First-principles data

Within WC, Ba2Y4Se3S3 [C2/m] (remark: doubtful: it includes the strain energy of another functional's geometry) is found to have a formation energy of -2.13 eV/atom.
hexagonal CdYCu [P-62m, no. 189] was studied in LDA (remark: doubtful: it includes the strain energy of another functional's geometry), where its formation energy equals -0.32 eV/atom.
rhombohedral In4Bi3SbS8 [R-3m, no. 166] was studied in r²SCAN, where its formation energy equals -0.51 eV/atom.
monoclinic SrMg5Se6 [C2/m, no. 12] was studied in WC (remark: doubtful: it includes the strain energy of another functional's geometry), where its formation energy equals -1.46 eV/atom.
hexagonal HfMn2O3 [P-62c, no. 190] was studied in HSE06, where its formation energy equals -2.04 eV/atom.
Within PBEsol, tetragonal CaMg4Ag2 [P42/mnm, no. 136] is found to have a formation energy of -0.19 eV/atom.
AgZn4 [C2/m] was studied in HSE06 (remark: doubtful: it includes the strain energy of another functional's geometry), where its formation energy equals 0.01 eV/atom.
Within PET-OMAD-S (machine-learned potential), orthorhombic TaW4Al6 [Amm2, no. 38] is found to have a formation energy of 0.01 eV/atom.